When one S atom on free-standing monolayer 1H-WS2 with one S vacancy in the upper face (where it lands from below) is calculated with r²SCAN+rVV10, the signed height above the sheet's mid-plane is -3.50 Å, the Bader charge q on the S atom is -0.18 e, the site-projected magnetic moment of S inside its PAW sphere is 0.00 μ_B, the shortest distance from the guest S to the sheet's S is 1.93 Å, the largest sheet-atom displacement is 0.09 Å and the net magnetic moment is 0.00 μ_B.
When one Cs atom on free-standing monolayer 1T-HfS2 with one S vacancy in the upper face (where it lands from above) is calculated with r²SCAN+rVV10 (remark: this method missed its lab check), the z coordinate relative to the sheet's mid-plane is 3.45 Å.